Relaxed structures from a DFT study of interstitial O near the interface of amorphous La2O3 on amorphous SiO2

They can include metastable forms and reference structures, such as a clean host or a free molecule. Learned potentials proposed many of the starting structures, and made any amorphous part.

A periodic cell (La36O125Si35, net moment 2 μB), relaxed in r2SCAN:
196
Lattice="11 0 0 0 11 0 0 0 26.0342" pbc="T T T"
Si 1.349 3.882 0.112
La 4.904 10.381 0.089
O 5.745 8.048 0.275
O 0.952 8.178 0.375
La 1.366 0.845 0.488
O 7.424 10.834 0.643
La 8.726 2.988 0.7
O 10.008 0.4 0.787
O 2.721 3.348 0.873
La 10.296 6.461 0.904
O 0.104 3.287 0.96
O 3.025 10.429 1.11
La 2.787 6.93 1.417
O 6.072 3.192 1.544
O 8.723 4.989 2.131
O 5.386 10.466 2.433
La 7.236 8.888 2.494
O 0.812 6.032 2.642
O 9.518 8.285 2.587
O 8.674 2.021 2.746
La 6.481 5.192 2.892
O 4.1 5.617 2.934
O 1.378 0.954 2.953
La 6.473 1.421 3.302
La 10.083 10.992 3.259
La 2.789 3.683 3.377
O 2.756 8.221 3.383
La 3.13 10.538 3.536
La 9.8 3.862 4.074
O 6.433 7.39 4.085
O 4.246 2.105 4.219
La 0.121 7.515 4.282
O 7.91 10.34 4.278
O 7.029 3.776 4.569
O 1.083 3.546 4.879
O 0.367 9.829 4.872
O 10.077 1.632 4.987
La 4.011 7.098 4.976
O 5.889 1.073 5.641
O 3.637 4.828 5.601
O 10.057 5.64 5.585
La 1.163 1.376 5.903
O 2.909 10.659 5.976
O 1.817 7.288 6.078
La 5.352 3.442 6.225
La 7.409 8.565 6.16
La 8.447 1.078 6.43
La 1.458 5.046 6.771
O 5.181 8.203 6.83
La 1.104 9.277 7.1
O 9.625 8.28 7.154
O 10.459 0.353 7.634
O 8.66 3.101 7.585
O 7.344 10.403 7.558
La 4.703 10.535 7.628
O 1.496 2.756 7.767
La 8.828 5.647 7.758
O 6.242 4.911 8.01
O 5.028 2.021 8.252
O 7.888 7.719 8.515
O 10.917 5.236 8.582
O 2.604 9.964 8.633
O 2.931 5.38 8.832
La 4.928 6.787 8.979
La 9.207 9.786 9.139
La 10.533 2.784 9.196
La 6.999 2.966 9.306
La 3.172 2.948 9.405
O 5.059 9.153 9.766
O 8.828 1.354 10.058
O 8.582 4.523 10.117
La 1.183 6.068 10.435
O 0.067 8.58 10.45
O 1.141 3.664 10.726
O 2.64 1.228 10.935
La 2.825 9.806 10.853
O 6.081 6.543 11.111
O 3.143 7.291 11.134
O 8.466 9.827 11.408
O 6.508 2.439 11.605
O 4.148 3.818 11.555
La 6.349 8.839 11.61
La 8.026 5.358 12.108
La 8.473 1.126 12.255
O 4.885 10.567 12.396
Si 5.367 3.201 12.453
La 1.979 2.584 12.591
O 10.647 6.254 12.633
La 10.27 8.75 12.611
La 4.228 6.121 12.771
O 10.982 1.443 12.986
O 1.545 9.685 13.056
O 8.827 3.372 13.233
O 5.988 4.471 13.227
O 1.933 5.059 13.19
O 8.167 7.603 13.335
O 4.604 2.095 13.419
Si 4.755 0.48 13.694
Si 0.559 5.624 13.821
O 5.66 7.744 13.857
O 9.502 10.665 14.026
Si 10.593 0.774 14.426
O 3.353 0.177 14.459
Si 2.054 10.192 14.488
O 6.114 0.333 14.612
Si 7.109 7.749 14.566
Si 9.448 3.488 14.708
O 10.749 4.484 14.668
O 0.938 6.831 14.905
O 0.89 0.117 15.188
O 9.937 2.035 15.278
O 3.518 6.354 15.42
O 2.5 8.894 15.37
O 7.346 9.127 15.406
O 8.282 4.09 15.687
O 7.386 6.569 15.658
Si 2.215 7.359 15.742
Si 6.705 10.512 15.893
O 5.634 4.74 16.192
Si 7.232 5.129 16.348
Si 4.227 5.409 16.596
O 7.816 0.381 16.693
O 5.454 10.251 16.893
O 3.099 4.298 16.955
O 2.073 7.32 17.36
O 0.96 2.886 17.743
O 7.596 5.166 17.947
O 4.467 6.397 17.859
Si 8.28 1.148 18.03
O 9.889 1.329 18.131
O 7.561 2.593 18.156
Si 2.37 3.537 18.183
Si 3.322 7.423 18.405
Si 5.179 9.883 18.434
O 3.909 8.906 18.514
O 3.396 2.38 18.643
Si 10.744 2.551 18.766
O 9.749 3.829 18.918
Si 8.126 3.942 18.868
O 6.516 9.171 19.061
O 4.817 0.228 19.266
O 7.843 0.366 19.368
O 1.957 4.545 19.393
Si 3.752 1.308 19.796
O 2.853 6.948 19.851
Si 7.587 9.931 20.021
O 0.36 2.182 20.23
O 2.417 0.539 20.289
O 9.03 9.222 20.265
O 7.589 4.045 20.392
Si 2.498 5.539 20.545
O 4.387 2.167 21.022
Si 1.09 1.017 21.101
O 3.838 4.829 21.102
O 0.308 8.211 21.25
O 0.033 10.811 21.193
Si 10.24 9.421 21.351
O 6.804 10.142 21.414
O 1.47 5.929 21.748
Si 4.382 3.535 21.88
Si 7.44 3.798 21.975
Si 1.318 7.474 22.285
O 2.846 8.076 22.273
O 5.868 3.853 22.387
O 1.615 1.556 22.54
O 8 2.34 22.46
O 8.157 4.979 22.793
O 9.526 9.431 22.791
Si 6.272 10.096 22.904
O 4.724 9.683 23.107
O 3.479 3.34 23.215
Si 3.866 8.347 23.477
O 6.343 0.559 23.592
Si 2.438 2.191 23.791
O 4.923 7.182 23.822
O 0.815 7.742 23.797
O 7.142 9.047 23.771
Si 7.545 1.64 23.866
O 8.95 7.128 23.992
Si 8.722 8.706 23.961
Si 8.311 5.654 24.254
O 8.771 0.828 24.573
O 1.344 2.972 24.726
O 3.36 1.33 24.803
O 0.983 10.315 24.762
O 6.997 2.723 24.897
O 3.05 8.629 24.864
O 6.863 5.892 24.988
Si 1.345 8.8 24.985
O 9.254 4.895 25.273
Si 5.533 6.789 25.306
O 9.152 9.282 25.408
La 4.862 3.469 25.7
Si 8.837 10.819 25.9
O 1.352 5.457 25.955
O 4.528 5.745 26.01

A periodic cell (La36O125Si35, charge -2), relaxed in r2SCAN:
196
Lattice="11 0 0 0 11 0 0 0 26.0342" pbc="T T T"
Si 1.355 3.98 0.064
La 4.903 10.493 0.143
O 5.681 8.135 0.252
O 0.93 8.287 0.345
La 1.339 0.964 0.448
O 7.411 10.859 0.587
O 9.973 0.502 0.77
La 8.714 3.08 0.813
O 2.707 3.402 0.826
O 0.1 3.364 0.87
La 10.312 6.534 1.006
O 2.984 10.547 1.08
La 2.813 7.125 1.418
O 6.101 3.307 1.51
O 8.768 4.99 2.264
O 5.371 10.676 2.436
O 9.433 8.267 2.507
La 7.203 9.047 2.571
O 0.877 6.337 2.69
O 1.296 1.141 2.841
O 8.574 2.1 2.849
La 6.41 5.384 2.781
O 4.032 5.683 2.891
La 10.112 0.122 3.224
O 3.167 8.424 3.26
La 6.353 1.612 3.449
La 2.595 3.878 3.376
La 3.05 10.699 3.525
O 6.389 7.476 4.05
O 3.999 2.247 4.171
La 9.382 3.886 4.416
La 10.853 7.606 4.387
O 8.018 10.217 4.379
O 6.795 4.054 4.487
O 0.569 9.891 4.583
La 3.998 7.163 4.949
O 10.12 1.644 4.974
O 0.813 3.889 4.956
O 3.562 4.904 5.58
O 9.314 6.055 5.636
O 6.59 1.518 5.736
La 1.271 1.625 5.799
O 1.717 7.369 5.943
O 3.028 10.759 5.997
La 5.24 3.353 6.178
La 7.534 8.263 6.164
La 8.65 0.657 6.467
La 1.569 5.199 6.869
O 5.232 8.03 6.862
O 9.746 8.921 6.912
La 1.159 9.482 6.973
O 10.963 0.64 7.543
O 8.852 2.989 7.486
O 1.735 2.906 7.68
O 7.238 10.175 7.652
La 4.784 10.377 7.692
La 8.714 5.431 7.921
O 6.233 4.634 8.088
O 4.985 1.807 8.261
O 10.93 5.221 8.599
O 7.736 7.434 8.611
O 2.691 9.642 8.65
O 3.011 5.422 8.888
La 5.146 6.715 8.947
La 10.69 2.596 9.024
La 7.081 2.596 9.106
La 9.059 9.347 9.13
La 3.3 2.969 9.389
O 8.942 1.111 9.896
O 5.115 9.054 9.862
O 8.538 4.227 10.137
La 1.174 6 10.464
O 10.885 8.277 10.498
O 1.203 3.581 10.691
O 2.684 1.142 10.849
La 2.889 9.704 10.854
O 6.073 6.449 11.214
O 3.059 7.258 11.379
O 6.506 2.283 11.499
O 8.441 9.714 11.467
O 4.166 3.732 11.591
La 6.342 8.734 11.723
La 8.024 5.209 12.043
La 8.588 1.056 12.101
Si 5.421 3.069 12.404
La 2.016 2.472 12.515
O 4.822 10.427 12.459
La 10.241 8.627 12.647
O 10.647 6.119 12.656
La 4.236 5.991 12.8
O 10.991 1.405 13.01
O 1.493 9.691 13.031
O 6.066 4.308 13.205
O 8.819 3.266 13.256
O 1.914 4.889 13.298
O 4.645 1.986 13.392
O 8.175 7.493 13.387
Si 4.728 0.388 13.718
Si 0.538 5.506 13.862
O 5.666 7.625 13.964
O 9.464 10.636 14
Si 10.563 0.723 14.429
O 3.302 0.16 14.477
Si 2.01 10.159 14.466
O 6.071 0.222 14.649
Si 7.132 7.652 14.618
Si 9.41 3.405 14.734
O 10.668 4.45 14.758
O 0.916 6.763 14.908
O 0.838 0.035 15.211
O 9.933 1.97 15.317
O 2.481 8.846 15.319
O 3.497 6.319 15.423
O 7.377 9.049 15.444
O 8.219 3.968 15.719
O 7.442 6.502 15.731
Si 2.193 7.321 15.714
Si 6.719 10.432 15.906
O 5.611 4.72 16.203
Si 7.221 5.055 16.37
Si 4.215 5.407 16.606
O 7.818 0.352 16.673
O 5.496 10.169 16.943
O 3.09 4.308 16.999
O 2.057 7.324 17.338
O 0.967 2.864 17.74
O 4.46 6.421 17.85
Si 8.284 1.109 18.011
O 7.572 5.108 17.971
O 9.891 1.297 18.121
O 7.557 2.545 18.198
Si 2.362 3.525 18.207
Si 3.297 7.43 18.39
O 3.877 8.912 18.545
Si 5.178 9.85 18.48
O 3.398 2.372 18.652
Si 10.745 2.52 18.752
O 9.752 3.798 18.903
Si 8.128 3.902 18.889
O 6.48 9.117 19.157
O 4.831 0.223 19.273
O 7.849 0.302 19.327
O 1.926 4.515 19.427
Si 3.776 1.311 19.809
O 2.805 6.94 19.822
Si 7.59 9.906 20.05
O 0.359 2.155 20.213
O 2.445 0.544 20.311
O 9.033 9.193 20.269
O 7.627 4.054 20.416
Si 2.497 5.537 20.545
O 4.436 2.188 21.005
O 3.876 4.851 21.032
Si 1.101 1.013 21.105
O 0.3 8.189 21.233
O 0.062 10.789 21.169
Si 10.248 9.412 21.35
O 6.855 10.219 21.442
Si 4.41 3.57 21.849
O 1.505 5.937 21.772
Si 7.461 3.83 22.004
O 2.844 8.125 22.239
Si 1.33 7.495 22.284
O 5.881 3.907 22.375
O 1.607 1.599 22.523
O 7.999 2.365 22.467
O 8.176 5.005 22.826
O 9.531 9.467 22.779
Si 6.279 10.157 22.92
O 4.728 9.735 23.039
O 3.47 3.402 23.148
Si 3.853 8.425 23.454
O 6.324 0.619 23.606
Si 2.438 2.268 23.76
O 4.889 7.245 23.803
O 0.819 7.797 23.778
O 7.146 9.101 23.777
Si 7.546 1.683 23.888
O 8.95 7.178 23.946
Si 8.729 8.754 23.963
Si 8.305 5.721 24.28
O 8.775 0.838 24.526
O 1.355 3.094 24.654
O 0.949 10.399 24.694
O 3.357 1.408 24.763
O 3.03 8.737 24.822
O 7.016 2.777 24.909
O 6.843 5.996 24.963
Si 1.322 8.893 24.956
O 9.212 4.989 25.339
Si 5.503 6.869 25.293
O 9.182 9.334 25.393
La 4.856 3.53 25.737
Si 8.832 10.869 25.878
O 1.368 5.556 25.965
O 4.522 5.811 26.002

A periodic cell (La36O125Si35, charge -1, net moment 1 μB), relaxed in r2SCAN:
196
Lattice="11 0 0 0 11 0 0 0 26.0342" pbc="T T T"
Si 1.337 3.917 0.082
La 4.896 10.44 0.105
O 5.685 8.088 0.27
O 0.922 8.231 0.349
La 1.326 0.886 0.458
O 7.392 10.825 0.59
O 9.96 0.442 0.786
La 8.696 3.015 0.77
O 2.705 3.353 0.829
O 0.092 3.295 0.906
La 10.296 6.498 0.972
O 2.997 10.472 1.086
La 2.792 7.064 1.429
O 6.094 3.281 1.521
O 8.76 4.978 2.204
O 5.366 10.584 2.447
O 9.468 8.291 2.574
La 7.199 8.992 2.563
O 0.838 6.214 2.684
O 8.582 2.033 2.823
La 6.439 5.325 2.813
O 1.271 0.985 2.869
O 4.076 5.691 2.913
La 10.066 0.038 3.249
La 2.672 3.807 3.34
O 2.942 8.34 3.347
La 6.331 1.558 3.417
La 3.087 10.642 3.51
O 4.034 2.19 4.082
O 6.408 7.453 4.096
La 9.585 3.857 4.235
La 10.966 7.562 4.37
O 7.936 10.239 4.397
O 6.908 4.011 4.534
O 0.456 9.888 4.796
O 0.944 3.646 4.891
O 10.098 1.608 5.003
La 3.996 7.122 4.974
O 3.547 4.87 5.589
O 9.869 5.735 5.648
O 6.33 1.413 5.738
La 1.212 1.471 5.824
O 1.773 7.32 6.027
O 3.012 10.716 5.996
La 5.283 3.415 6.194
La 7.428 8.45 6.203
La 8.465 0.891 6.432
La 1.434 5.095 6.771
O 5.199 8.107 6.901
O 9.771 8.55 6.976
La 1.216 9.385 7.044
O 8.739 3.011 7.567
O 1.563 2.784 7.711
O 7.325 10.279 7.666
La 4.787 10.494 7.685
O 10.666 0.364 7.752
La 8.767 5.498 7.825
O 6.219 4.801 8.071
O 4.979 1.919 8.293
O 8.118 7.658 8.459
O 10.906 5.19 8.606
O 2.721 9.835 8.654
O 2.915 5.382 8.838
La 4.901 6.741 9.002
La 10.59 2.64 9.122
La 9.294 9.73 9.141
La 7.013 2.801 9.236
La 3.191 2.939 9.387
O 5.109 9.095 9.813
O 8.865 1.255 10.042
O 8.535 4.403 10.125
La 1.164 6.019 10.429
O 0.112 8.52 10.503
O 1.15 3.61 10.717
O 2.641 1.176 10.906
La 2.843 9.747 10.867
O 6.102 6.51 11.134
O 3.159 7.235 11.16
O 8.512 9.774 11.428
O 6.513 2.366 11.575
O 4.158 3.777 11.55
La 6.383 8.8 11.631
La 8.026 5.292 12.08
La 8.511 1.087 12.234
Si 5.384 3.143 12.427
O 4.871 10.502 12.418
La 1.989 2.533 12.558
O 10.654 6.198 12.634
La 10.287 8.702 12.638
La 4.246 6.068 12.772
O 10.987 1.412 13.005
O 1.554 9.675 13.075
O 6.01 4.403 13.213
O 1.939 4.997 13.22
O 8.83 3.326 13.251
O 4.613 2.046 13.401
O 8.186 7.558 13.355
Si 4.759 0.438 13.698
Si 0.562 5.578 13.827
O 5.673 7.695 13.882
O 9.506 10.639 14.051
Si 10.597 0.749 14.445
O 3.365 0.154 14.489
Si 2.061 10.176 14.505
O 6.125 0.299 14.608
Si 7.126 7.712 14.578
Si 9.447 3.456 14.723
O 10.735 4.469 14.698
O 0.941 6.807 14.895
O 0.896 0.095 15.212
O 9.95 2.011 15.303
O 3.519 6.335 15.417
O 2.503 8.873 15.383
O 7.358 9.096 15.417
O 8.275 4.048 15.705
O 7.409 6.544 15.683
Si 2.215 7.335 15.734
Si 6.719 10.486 15.888
O 5.636 4.725 16.192
Si 7.237 5.102 16.357
Si 4.231 5.398 16.593
O 7.82 0.373 16.687
O 5.468 10.232 16.892
O 3.103 4.29 16.959
O 2.069 7.292 17.354
O 0.963 2.875 17.733
O 4.472 6.393 17.852
Si 8.279 1.137 18.026
O 7.591 5.149 17.956
O 9.888 1.316 18.129
O 7.561 2.581 18.174
Si 2.367 3.532 18.182
Si 3.321 7.414 18.393
Si 5.177 9.871 18.43
O 3.9 8.9 18.497
O 3.392 2.377 18.648
Si 10.747 2.54 18.755
O 9.755 3.821 18.904
Si 8.132 3.932 18.877
O 6.504 9.153 19.072
O 4.813 0.22 19.254
O 7.836 0.348 19.355
O 1.942 4.546 19.385
Si 3.756 1.302 19.796
O 2.855 6.945 19.841
Si 7.582 9.92 20.022
O 0.364 2.174 20.217
O 9.027 9.213 20.249
O 2.421 0.533 20.288
O 7.617 4.059 20.404
Si 2.499 5.537 20.535
O 4.405 2.16 21.012
Si 1.091 1.012 21.097
O 3.846 4.82 21.061
O 0.301 8.204 21.226
O 0.034 10.804 21.177
Si 10.236 9.416 21.339
O 6.809 10.151 21.413
O 1.482 5.934 21.742
Si 4.391 3.537 21.862
Si 7.449 3.813 21.988
O 2.837 8.102 22.249
Si 1.317 7.484 22.271
O 5.871 3.871 22.368
O 1.61 1.571 22.524
O 8.001 2.352 22.46
O 8.154 4.987 22.821
O 9.516 9.432 22.772
Si 6.267 10.118 22.903
O 4.716 9.708 23.076
O 3.476 3.36 23.183
Si 3.848 8.384 23.462
O 6.332 0.585 23.576
Si 2.432 2.222 23.773
O 4.894 7.213 23.811
O 0.805 7.76 23.774
O 7.135 9.069 23.769
Si 7.541 1.656 23.87
O 8.936 7.143 23.976
Si 8.716 8.72 23.956
Si 8.291 5.68 24.282
O 8.766 0.826 24.544
O 1.338 3.032 24.675
O 0.945 10.349 24.712
O 3.346 1.355 24.779
O 3.022 8.678 24.836
O 6.995 2.738 24.9
O 6.833 5.94 24.986
Si 1.316 8.839 24.957
O 9.21 4.934 25.325
Si 5.495 6.828 25.302
O 9.164 9.302 25.391
La 4.851 3.504 25.719
Si 8.816 10.833 25.881
O 1.342 5.497 25.985
O 4.496 5.778 26.002

A periodic cell (La36O125Si35, charge +2), relaxed in r2SCAN:
196
Lattice="11 0 0 0 11 0 0 0 26.0342" pbc="T T T"
Si 1.444 3.8 0.069
O 4.625 5.749 0.093
O 0.932 8.095 0.346
O 5.748 8.094 0.273
La 1.366 0.761 0.48
O 7.417 10.851 0.534
La 8.724 2.911 0.749
O 9.972 0.433 0.82
O 2.784 3.215 0.843
La 10.482 6.19 0.782
O 0.146 3.379 0.949
O 3.057 10.335 1.108
La 2.893 7.091 1.369
O 6.125 3.243 1.534
O 8.838 4.965 2.157
La 7.275 9.033 2.406
O 5.43 10.614 2.434
O 1.026 6.05 2.554
La 6.512 5.313 2.727
O 9.559 8.531 2.847
O 8.621 2.036 2.875
O 4.167 5.748 2.94
O 1.325 0.801 2.963
La 10.072 0.002 3.312
La 2.745 3.874 3.282
La 6.384 1.569 3.435
O 2.779 8.286 3.428
La 3.233 10.595 3.457
O 6.486 7.521 3.932
O 3.966 2.171 4.216
La 9.693 3.911 4.176
La 0.305 7.571 4.161
O 7.914 10.397 4.388
O 6.867 3.976 4.525
O 1.01 3.695 4.805
La 4.152 7.096 4.929
O 10.185 1.669 5.062
O 0.311 9.794 5.123
O 3.567 4.93 5.577
O 10.032 5.83 5.6
La 1.359 1.52 5.698
O 6.243 1.324 5.861
La 7.823 8.516 5.922
O 1.905 7.39 6.103
O 3.045 10.648 6.101
La 5.251 3.45 6.171
La 8.497 1.056 6.43
La 1.433 5.144 6.726
O 5.513 8.227 6.772
O 6.159 6.895 6.942
La 1.38 9.38 7.075
La 5.106 10.714 7.41
O 1.686 2.817 7.618
O 8.673 3.164 7.572
O 7.544 10.262 7.589
O 9.308 8.032 7.719
O 10.764 0.331 7.83
La 8.886 5.689 7.785
O 5.025 1.729 8.401
O 5.479 4.478 8.432
O 10.881 5.153 8.579
O 3.473 9.106 8.762
O 2.746 5.469 8.866
La 10.707 2.637 9.039
La 4.699 6.661 9.043
La 9.413 9.895 9.187
La 7.01 2.924 9.292
La 3.321 3.041 9.32
O 4.685 9.322 9.592
O 8.287 4.788 10.043
O 8.952 1.388 10.074
La 1.129 5.991 10.488
O 0.257 8.863 10.57
O 1.144 3.638 10.652
O 2.479 1.146 10.763
La 2.564 9.823 10.994
O 6.011 6.725 11.118
O 3.093 7.261 11.205
O 8.397 9.802 11.393
O 6.495 2.418 11.6
O 4.091 3.791 11.56
La 6.286 8.868 11.759
La 7.952 5.391 12.136
La 8.517 1.17 12.26
Si 5.336 3.177 12.433
O 4.692 10.51 12.421
La 1.956 2.559 12.494
O 10.55 6.292 12.66
La 10.21 8.784 12.709
La 4.146 6.112 12.853
O 0.006 1.424 13.035
O 1.827 5.059 13.128
O 8.837 3.4 13.202
O 5.938 4.472 13.186
O 1.5 9.693 13.163
O 8.058 7.675 13.318
O 4.568 2.06 13.385
Si 4.679 0.453 13.719
Si 0.488 5.643 13.829
O 5.598 7.778 13.898
O 9.479 10.679 14.035
O 3.297 0.206 14.535
Si 10.575 0.781 14.477
O 6.074 0.258 14.566
Si 7.054 7.759 14.611
Si 2.015 10.201 14.602
Si 9.408 3.503 14.707
O 10.69 4.522 14.699
O 0.912 6.856 14.886
O 0.827 0.1 15.284
O 9.889 2.048 15.275
O 3.461 6.33 15.424
O 2.478 8.89 15.444
O 7.326 9.117 15.453
O 7.364 6.537 15.627
O 8.206 4.06 15.653
Si 2.173 7.346 15.779
Si 6.658 10.507 15.907
O 5.589 4.733 16.163
Si 7.185 5.105 16.348
Si 4.181 5.378 16.604
O 7.754 0.404 16.687
O 3.063 4.263 16.949
O 5.395 10.241 16.879
O 2.033 7.271 17.389
O 0.933 2.853 17.749
O 7.566 5.141 17.934
O 4.439 6.37 17.854
Si 8.238 1.132 18.048
O 9.847 1.315 18.122
O 7.516 2.574 18.195
Si 2.347 3.494 18.186
Si 3.299 7.389 18.424
Si 5.152 9.85 18.427
O 3.88 8.873 18.51
O 3.388 2.347 18.637
Si 10.713 2.524 18.773
O 9.718 3.806 18.925
Si 8.097 3.929 18.879
O 6.504 9.13 19.011
O 4.809 0.19 19.268
O 7.823 0.314 19.37
O 1.949 4.506 19.397
Si 3.738 1.269 19.787
O 2.861 6.902 19.873
Si 7.577 9.861 19.994
O 0.334 2.145 20.233
O 9.026 9.162 20.241
O 2.395 0.5 20.257
O 7.557 4.068 20.399
Si 2.496 5.487 20.554
O 4.375 2.114 21.024
Si 1.072 0.967 21.08
O 3.825 4.77 21.125
O 0.341 8.178 21.213
O 0.008 10.768 21.175
Si 10.243 9.362 21.319
O 6.785 10.017 21.393
O 1.475 5.888 21.757
Si 4.376 3.474 21.89
Si 7.423 3.806 21.979
Si 1.338 7.441 22.258
O 2.871 8.04 22.282
O 5.855 3.805 22.418
O 1.624 1.472 22.525
O 8.02 2.362 22.463
O 8.11 5.013 22.795
O 9.553 9.333 22.774
Si 6.322 10.008 22.903
O 3.489 3.254 23.239
O 4.77 9.625 23.188
Si 3.879 8.292 23.497
O 6.434 0.482 23.564
Si 7.59 1.613 23.845
Si 2.46 2.077 23.775
O 0.814 7.708 23.768
O 7.188 8.945 23.765
O 4.915 7.112 23.867
Si 8.774 8.645 23.979
O 9.035 7.071 24.125
Si 8.325 5.611 24.276
O 8.854 0.845 24.539
O 1.363 2.832 24.736
O 3.384 1.199 24.779
O 0.964 10.265 24.79
O 7.002 2.643 24.917
O 3.037 8.582 24.872
Si 1.33 8.743 24.962
O 6.905 5.889 25.053
O 9.244 4.755 25.246
Si 5.575 6.795 25.343
O 9.195 9.293 25.401
La 4.913 3.486 25.66
O 1.537 5.371 25.863
Si 8.864 10.831 25.853
La 4.922 10.45 26.028

A periodic cell (La36O125Si35, charge +1, net moment 1 μB), relaxed in r2SCAN:
196
Lattice="11 0 0 0 11 0 0 0 26.0342" pbc="T T T"
Si 1.387 3.855 0.069
O 4.614 5.726 0.058
La 4.935 10.411 0.064
O 5.738 8.067 0.286
O 0.96 8.163 0.356
La 1.367 0.826 0.482
O 7.433 10.791 0.58
La 8.746 2.942 0.731
O 9.997 0.399 0.805
O 2.755 3.296 0.821
O 0.144 3.287 0.942
La 10.368 6.391 0.872
O 3.053 10.424 1.131
La 2.848 7.028 1.393
O 6.109 3.196 1.501
O 8.787 4.952 2.161
O 5.418 10.523 2.45
La 7.278 8.934 2.481
O 0.947 6.084 2.583
O 9.574 8.32 2.593
La 6.451 5.257 2.718
O 8.617 1.98 2.809
O 4.113 5.682 2.938
O 1.315 0.858 2.983
La 2.681 3.808 3.295
La 10.066 10.98 3.27
La 6.375 1.511 3.374
O 2.794 8.279 3.423
La 3.191 10.585 3.497
O 6.453 7.4 3.994
O 4.072 2.196 4.09
La 9.6 3.87 4.184
La 0.2 7.535 4.209
O 7.959 10.218 4.399
O 6.945 3.89 4.473
O 0.936 3.648 4.828
O 10.077 1.606 5.016
La 4.08 7.076 4.97
O 0.34 9.79 5.006
O 3.507 4.845 5.582
O 9.999 5.774 5.631
O 6.204 1.253 5.8
La 1.209 1.488 5.752
La 5.273 3.412 6.08
O 1.831 7.343 6.089
La 7.439 8.44 6.092
O 2.934 10.79 6.141
La 8.425 0.941 6.412
O 5.24 8.499 6.615
La 1.381 5.106 6.72
La 1.345 9.373 7.069
O 6.171 6.062 7.234
La 4.951 10.682 7.518
O 8.734 3.042 7.585
O 1.547 2.796 7.681
O 7.408 10.289 7.696
O 10.668 0.242 7.796
La 8.792 5.608 7.781
O 9.011 7.945 7.837
O 6.213 4.828 8.054
O 5.033 2.089 8.279
O 10.89 5.186 8.607
O 3.085 9.141 8.664
O 2.862 5.455 8.859
La 4.608 7.026 8.989
La 10.625 2.679 9.102
La 9.332 9.841 9.195
La 7.076 2.854 9.287
La 3.191 3.022 9.34
O 4.991 9.367 9.768
O 8.869 1.365 10.087
O 8.423 4.594 10.11
La 1.123 6.042 10.437
O 0.225 8.786 10.581
O 1.126 3.677 10.698
O 2.489 1.185 10.752
La 2.627 9.812 10.944
O 6.022 6.73 11.056
O 3.114 7.325 11.171
O 8.438 9.822 11.445
O 4.115 3.786 11.521
O 6.478 2.365 11.586
La 6.293 8.909 11.729
La 7.977 5.392 12.111
La 8.502 1.161 12.295
Si 5.342 3.167 12.407
La 1.958 2.581 12.516
O 4.679 10.521 12.467
O 10.607 6.283 12.627
La 10.246 8.784 12.71
La 4.193 6.12 12.774
O 0.007 1.454 13.05
O 5.966 4.461 13.144
O 1.524 9.747 13.147
O 8.826 3.408 13.223
O 1.889 5.061 13.152
O 8.122 7.63 13.343
O 4.558 2.088 13.391
Si 4.677 0.483 13.742
Si 0.531 5.647 13.81
O 5.633 7.738 13.877
O 9.489 10.7 14.059
Si 10.584 0.803 14.49
O 3.305 0.25 14.579
O 6.082 0.317 14.582
Si 7.083 7.755 14.597
Si 2.029 10.233 14.593
Si 9.426 3.526 14.712
O 10.72 4.529 14.678
O 0.933 6.871 14.868
O 0.838 0.12 15.292
O 9.904 2.075 15.294
O 3.489 6.352 15.402
O 2.496 8.911 15.421
O 7.33 9.146 15.402
O 8.243 4.11 15.671
O 7.37 6.584 15.683
Si 2.199 7.366 15.749
Si 6.678 10.526 15.892
O 5.611 4.749 16.161
Si 7.203 5.136 16.363
Si 4.202 5.407 16.585
O 7.784 0.409 16.677
O 3.08 4.296 16.942
O 5.428 10.251 16.88
O 2.054 7.294 17.363
O 0.947 2.888 17.738
O 4.458 6.4 17.837
Si 8.262 1.148 18.032
O 7.566 5.157 17.956
O 9.871 1.333 18.115
O 7.537 2.588 18.174
Si 2.363 3.527 18.176
Si 3.312 7.415 18.403
Si 5.167 9.873 18.426
O 3.892 8.9 18.5
O 3.396 2.371 18.619
Si 10.73 2.549 18.761
O 9.731 3.826 18.915
Si 8.108 3.937 18.881
O 6.509 9.154 19.034
O 4.819 0.219 19.256
O 7.84 0.338 19.356
O 1.966 4.53 19.395
Si 3.75 1.3 19.776
O 2.865 6.932 19.851
Si 7.588 9.897 20.002
O 0.349 2.172 20.22
O 9.035 9.19 20.236
O 2.411 0.531 20.254
O 7.576 4.048 20.405
Si 2.512 5.522 20.547
O 4.388 2.155 21.002
Si 1.085 0.998 21.075
O 3.854 4.816 21.102
O 0.339 8.198 21.22
O 0.028 10.792 21.156
Si 10.252 9.393 21.316
O 6.81 10.089 21.401
O 1.489 5.917 21.75
Si 4.387 3.513 21.874
Si 7.44 3.785 21.987
Si 1.341 7.467 22.268
O 2.874 8.06 22.275
O 5.868 3.819 22.41
O 1.621 1.515 22.517
O 8.016 2.327 22.454
O 8.15 4.968 22.809
O 9.55 9.391 22.762
Si 6.315 10.044 22.904
O 4.766 9.644 23.144
O 3.478 3.307 23.204
Si 3.883 8.32 23.491
O 6.402 0.508 23.592
Si 2.445 2.144 23.768
O 0.827 7.75 23.775
O 7.184 8.98 23.755
Si 7.586 1.612 23.858
O 4.912 7.134 23.859
Si 8.771 8.665 23.948
O 9.024 7.09 24.016
Si 8.342 5.632 24.268
O 8.828 0.818 24.558
O 1.347 2.923 24.701
O 3.372 1.282 24.778
O 0.988 10.315 24.771
O 7.028 2.682 24.901
O 3.055 8.626 24.868
O 6.912 5.919 25.02
Si 1.349 8.795 24.968
O 9.265 4.844 25.286
Si 5.565 6.787 25.333
O 9.207 9.27 25.383
La 4.887 3.449 25.653
O 1.42 5.433 25.918
Si 8.865 10.798 25.872
